Within r²SCAN, clinopyroxene magnesium metagermanate [C2/c] (+3.6% uniaxial strain along [001]) is found to have a hole effective mass (harmonic mean over directions) of 2.071 m_0.
ordered W0.25Mo0.75S2 [Imm2] (-1% biaxial strain in the (010) plane) was studied in vdW-DF-C09, where its hole effective mass (harmonic mean over directions) equals 0.730 m_0.
Within optB86b-vdW, ordered In0.5Ga0.5S [P-6m2] is found to have a hole effective mass (harmonic mean over directions) of 0.364 m_0.
Within r²SCAN, ordered Hf0.5Ti0.5O2 [C2/m] (+1.5% biaxial strain in the (001) plane) (remark: doubtful) is found to have a hole effective mass (harmonic mean over directions) of 2.698 m_0.
ZrGeTe4 [Cmc21] was studied in r²SCAN, where its hole effective mass (harmonic mean over directions) equals 0.390 m_0.
Ge3N4 [P31c] (+2% biaxial strain in the (0001) plane, other dimensions held) was studied in GGA-PBEsol (remark: doubtful), where its hole effective mass (harmonic mean over directions) equals 1.333 m_0.
Within r²SCAN, ordered Sn0.2Si0.8C [I-4m2] (+5.4% shear strain between [100] and [001]) (remark: doubtful) is found to have a hole effective mass (harmonic mean over directions) of 0.671 m_0.
Within WC+SOC, cubic rubidium zinc fluoride (+0.5% biaxial strain in the (111) plane) (remark: doubtful) is found to have a hole effective mass (harmonic mean over directions) of 1.151 m_0.
ordered GaP0.5As0.5 [Cmm2] (-3% uniaxial strain along [100], other dimensions held) was studied in LDA, where its hole effective mass (harmonic mean over directions) equals 0.153 m_0.
alpha-quartz SiO2 [P3221] was studied in GGA-PBE (remark: doubtful), where its hole effective mass (harmonic mean over directions) equals 3.663 m_0.
Zn5S3SeTe [Imm2] (-1% biaxial strain in the (001) plane) was studied in r²SCAN (remark: doubtful), where its hole effective mass (harmonic mean over directions) equals 0.474 m_0.
Within GGA-PBE, KY2CuS4 [Cmcm] (-0.5% biaxial strain in the (001) plane) (remark: doubtful: the differences between the cells may be largely numerical noise or rounding) is found to have a hole effective mass (harmonic mean over directions) of 0.648 m_0.
Within r²SCAN, YPdInO4 [I4mm] (remark: doubtful) is found to have a hole effective mass (harmonic mean over directions) of 1.786 m_0.
Within LDA, AlB3N4 [Imm2] (at 1.5 GPa) (remark: doubtful) is found to have a hole effective mass (harmonic mean over directions) of 1.073 m_0.
Within GGA-PBE, GaNbC2 [P6_3mc] is found to have a hole effective mass (harmonic mean over directions) of 0.769 m_0, an arithmetic mean of the Voigt and Reuss shear moduli of 57.63 GPa, an E_VRH of 153.5 GPa, a C11 of 262.6 GPa and a C12 of 124.8 GPa.
Within GGA-PBEsol, Zn4Se2STe [Pm] (+0.75% biaxial strain in the (010) plane) is found to have a hole effective mass (harmonic mean over directions) of 0.227 m_0, a total energy per atom referenced to zero strain of 0.741 meV per atom and a mean in-plane normal stress in the tension-positive convention of 0.894 GPa.